Simulation summary

HSE06-D3(BJ)//r2SCAN+rVV10 predicts that the etch step (*O)2SiF2 + H2O(g) → (*O)SiF2(OH) + *OH (H2O breaking the Si-O back bond; once the site has reacted with 1 HF) on α-cristobalite SiO2(101) with 4.9 single silanols per nm² (1.63 nm² cell) (remark: r2SCAN+rVV10 missed its lab check on barriers; a higher saddle may lie on the way) has an activation barrier (from the adsorbed state) of 1.44 eV, a transition-state energy (relative to the separated reactants) of 0.74 eV and a reverse barrier of 0.86 eV.